Computed values

| formula | space group | case | functional | remark | result |
|---|---|---|---|---|---|
| monoclinic ZrO2 | P21/c | Nb on Zr's site next to Sr on Zr's site, charge -1, atom: Nb with 7 O at 1.84 to 2.26 Å, part of the defect | r2SCAN ΔSCF | such values missed their lab check, which had only other elements | Nb 3d BE shift referenced to the niobium-on-zirconium defect with charge +1 -0.51 eV; initial-state term of ΔE_B(Nb 3d) (reference: Nb on the Zr site, defect charge +1) -0.57 eV; final-state contribution to the Nb 3d core-level shift relative to Nb on the Zr site in charge state +1 0.06 eV |
| molybdenite (MoS2) | P63/mmc | pair made of a vacancy on the S sublattice and a Nb atom occupying a Mo lattice site, 2H polytype, at the measured lattice, charge -1, atom: Nb with 5 S at 2.41 to 2.43 Å and 2 Mo at 3.09 Å, part of the defect | r2SCAN ΔSCF | such values missed their lab check, which had only other elements | Nb 3d BE shift referenced to the niobium-on-molybdenum defect with charge -1 0.04 eV; initial-state term of ΔE_B(Nb 3d) (reference: Nb on the Mo site, defect charge -1) 0.11 eV; final-state contribution to the Nb 3d core-level shift relative to Nb on the Mo site in charge state -1 -0.07 eV |